Simulation summary

Calculations on a surface Hf atom (bonded to 6 O, and to Cl of the adsorbate; 1.8 Å below the adsorbate-free surface's top heavy atom; one of 3 alike) beside the adsorbed product of the step O-H* + MoCl5 → O-MoCl4* + HCl on hydroxylated monoclinic HfO2(-111) surface (2.3 terminal OH/nm², 2.3 bridging OH/nm²) (at a coverage of 0.76/nm²) with HSE06 ΔSCF on r²SCAN+rVV10 geometries (remark: its lab check passed, but had no case like this; the product may have lower forms; less sure for a transition metal in a compound) yield a core-level Hf 4f7/2 binding-energy shift (relative to the substrate's own line) of 0.31 eV.